Simulation summary

formula & space group & theory & result \\
\hline
CaPbVCl$_{6}$ & No. 163 & r2SCAN+U+rVV10 & nearest neighbours (V–Cl) 2.50 Å; nearest neighbours (Ca–Cl) 2.71 Å; nearest neighbours (Pb–Cl) 2.89 Å \\
Cs$_{2}$AgCrBr$_{6}$ & No. 225 & r2SCAN+U+rVV10 & nearest neighbours (Cr–Br) 2.54 Å; nearest neighbours (Ag–Br) 2.80 Å; nearest neighbours (Cs–Br) 3.78 Å \\
Y$_{4}$PTe$_{2}$S & No. 10 & r2SCAN+rVV10 & nearest neighbours (Y–P) 2.75 Å; nearest neighbours (Y–S) 2.78 Å; nearest neighbours (Y–Te) 3.10 Å \\
C$_{14}$H$_{10}$BrF$_{3}$O$_{4}$ & No. 2 & r2SCAN+rVV10 & nearest neighbours (C–H) 1.08 Å; nearest neighbours (C–O) 1.20 Å; nearest neighbours (C–F) 1.34 Å; nearest neighbours (C–C) 1.35 Å; nearest neighbours (C–Br) 2.02 Å \\
HfTaW4 & F-43m & r2SCAN & nearest neighbours (W–W) 2.66 Å; nearest neighbours (Hf–W) 3.12 Å; nearest neighbours (Ta–W) 3.12 Å \\
SrMg2ZnIn4 & R-3m & r2SCAN & nearest neighbours (Zn–In) 2.81 Å; nearest neighbours (Mg–In) 2.97 Å; nearest neighbours (Sr–In) 3.47 Å \\
Ca$_{6}$Sn$_{2}$NH & No. 225 & r2SCAN & nearest neighbours (Ca–N) 2.36 Å; nearest neighbours (Ca–H) 2.55 Å; nearest neighbours (Ca–Sn) 3.47 Å \\
ThHBr$_{2}$ & No. 160 & r2SCAN+rVV10 & nearest neighbours (Th–H) 2.25 Å; nearest neighbours (Th–Br) 3.10 Å \\
osmium trioxide difluoride & No. 14 & r2SCAN+rVV10 & nearest neighbours (Os–O) 1.68 Å; nearest neighbours (Os–F) 1.89 Å \\
C$_{20}$H$_{19}$Br & No. 7 & r2SCAN+rVV10 & nearest neighbours (C–H) 1.08 Å; nearest neighbours (C–C) 1.34 Å; nearest neighbours (C–Br) 1.91 Å \\
RbAgPuTeSe2 & P21/m & r2SCAN+rVV10 & nearest neighbours (Ag–Se) 2.69 Å; nearest neighbours (Ag–Te) 2.82 Å; nearest neighbours (Pu–Se) 2.84 Å; nearest neighbours (Rb–Se) 3.44 Å \\
Fr$_{2}$B$_{2}$S$_{5}$ & No. 63 & r2SCAN+rVV10 & nearest neighbours (B–S) 1.75 Å; nearest neighbours (Fr–S) 3.54 Å \\
Br₂Cs₂I₄U & P1̄ & r2SCAN+U & nearest neighbours (U–Br) 2.75 Å; nearest neighbours (U–I) 3.02 Å; nearest neighbours (Cs–Br) 3.83 Å \\
CaLaPdAu & F-43m & r2SCAN & nearest neighbours (Ca–Au) 3.16 Å; nearest neighbours (Ca–Pd) 3.16 Å; nearest neighbours (La–Pd) 3.16 Å \\
MgZnMo$_{2}$N$_{4}$ & No. 164 & r2SCAN & nearest neighbours (Mo–N) 2.11 Å; nearest neighbours (Mg–N) 2.18 Å; nearest neighbours (Zn–N) 2.19 Å \\
La6RhPd3 & P21/c & r2SCAN & nearest neighbours (La–Rh) 2.78 Å; nearest neighbours (La–Pd) 2.88 Å \\
ZnFeO(BO$_{3}$) & No. 26 & r2SCAN+U & nearest neighbours (B–O) 1.35 Å; nearest neighbours (Fe–O) 1.89 Å; nearest neighbours (Zn–O) 2.01 Å \\
Hf3Re2Tl & P4/mmm & r2SCAN & nearest neighbours (Hf–Re) 2.78 Å; nearest neighbours (Hf–Tl) 3.09 Å \\
Hf$_{3}$RuZn$_{2}$ & No. 123 & r2SCAN & nearest neighbours (Hf–Ru) 2.80 Å; nearest neighbours (Hf–Zn) 2.83 Å \\
Zr$_{3}$ZnIn$_{2}$ & No. 123 & r2SCAN & nearest neighbours (Zr–Zn) 2.90 Å; nearest neighbours (In–In) 3.12 Å; nearest neighbours (Zr–Zr) 3.12 Å \\
Y$_{4}$Ir$_{3}$Au & No. 123 & r2SCAN & nearest neighbours (Y–Ir) 2.94 Å; nearest neighbours (Y–Au) 3.11 Å \\
Zr$_{2}$Pd$_{4}$Al$_{3}$ & No. 12 & r2SCAN & nearest neighbours (Pd–Al) 2.51 Å; nearest neighbours (Zr–Pd) 2.70 Å \\
Ba$_{2}$MgZn$_{3}$Al$_{4}$ & No. 115 & r2SCAN & nearest neighbours (Zn–Al) 2.68 Å; nearest neighbours (Mg–Al) 2.76 Å; nearest neighbours (Ba–Zn) 3.48 Å \\
Tl$_{4}$LaY$_{3}$Te$_{8}$ & No. 166 & r2SCAN+rVV10 & nearest neighbours (Y–Te) 3.10 Å; nearest neighbours (La–Te) 3.19 Å; nearest neighbours (Tl–Te) 3.38 Å \\